Calculated properties

According to LAK on r2SCAN geometries, a Ga atom (neighbours O at 1.83, 1.85 and 1.93 Å; nearest metal Zn at 2.96 Å; 1.9 Å from the defect) with the most spin in its sphere at an O vacancy holding one H (charge 0; as H on metal; the missing O was bonded to 2 Ga and 1 Zn; nearest metals Ga at 1.7 Å, Ga at 1.9 Å, Zn at 2.0 Å, Zn at 3.1 Å and Ga at 3.3 Å) in amorphous Ga-Zn oxide (Ga:Zn = 2:1) (remark: not checked against measurements; a learned potential made the glass; it may ionize in a larger cell; the isotropic part lacks core polarization; this form is never the stable one in HSE06) has an isotropic hyperfine coupling a_iso of gallium-69 of 3076 MHz, a ⁶⁹Ga hyperfine tensor principal component with the smallest absolute value of 2991 MHz, a ⁶⁹Ga hyperfine principal value (intermediate in magnitude) of 2993 MHz and a largest-magnitude ⁶⁹Ga A-tensor principal component of 3244 MHz.

At the HSE06 on r2SCAN geometries level, a Ga atom (neighbours O at 1.84, 1.86 and 1.86 Å; nearest metal Ga at 2.66 Å; 1.75 Å from the defect) with the most spin in its sphere at an O vacancy with one H 3.0 Å away (charge 0; as a hydroxyl; the missing O was bonded to 1 In and 2 Ga; the metals nearest to the vacant site are Ga at 1.4 Å, In at 1.7 Å, Ga at 1.7 Å, Ga at 3.3 Å and Ga at 3.4 Å) in amorphous In-Ga-Zn oxide (In:Ga:Zn = 1:4:1) (remark: not checked against measurements; a learned potential made the glass; it may ionize in a larger cell; this method's Ga and In couplings were 30 to 70% too small in two measured radicals; the isotropic part lacks core polarization) shows an isotropic hyperfine coupling a_iso of gallium-69 of 1900 MHz, a ⁶⁹Ga hyperfine tensor principal component with the smallest absolute value of 1850 MHz, a ⁶⁹Ga hyperfine principal value (intermediate in magnitude) of 1851 MHz and a largest-magnitude ⁶⁹Ga A-tensor principal component of 1998 MHz.

According to LAK on r2SCAN geometries, a Ga atom (neighbours O at 1.77, 1.83 and 1.88 Å; nearest metal In at 2.85 Å; 2.5 Å from the defect) at an O vacancy holding one H (charge 0; as H on metal; the missing O was bonded to 1 In, 1 Ga and 2 Zn; nearest metals Zn at 2.0 Å, Zn at 2.0 Å, Ga at 2.5 Å, In at 2.6 Å and Ga at 3.3 Å) in InGaZnO4 in the amorphous state (remark: not checked against measurements; a learned potential made the glass; the isotropic part lacks core polarization; this form is never the stable one in HSE06) has an isotropic hyperfine coupling a_iso of gallium-69 of 392 MHz, a ⁶⁹Ga hyperfine tensor principal component with the smallest absolute value of 346 MHz, a ⁶⁹Ga hyperfine principal value (intermediate in magnitude) of 349 MHz and a largest-magnitude ⁶⁹Ga A-tensor principal component of 480 MHz.

At the r2SCAN level, a Ga atom (neighbours O at 1.81, 1.90 and 1.90 Å; nearest metal Ga at 2.93 Å; 2.23 Å from the defect) with the most spin in its sphere at an O vacancy holding one H (charge 0; as H on metal; the missing O was bonded to 1 Ga and 3 Zn; nearest metals Zn at 1.8 Å, Zn at 2.0 Å, Ga at 2.2 Å, Zn at 2.5 Å and Zn at 3.2 Å) in amorphous In-Ga-Zn-O (In:Ga:Zn = 1:3:6) (remark: not checked against measurements; a learned potential made the glass; this method's Ga and In couplings were 30 to 70% too small in two measured radicals; the isotropic part lacks core polarization; this form is never the stable one in HSE06) shows an isotropic hyperfine coupling a_iso of gallium-69 of 2234 MHz, a ⁶⁹Ga hyperfine tensor principal component with the smallest absolute value of 2173 MHz, a ⁶⁹Ga hyperfine principal value (intermediate in magnitude) of 2175 MHz and a largest-magnitude ⁶⁹Ga A-tensor principal component of 2355 MHz.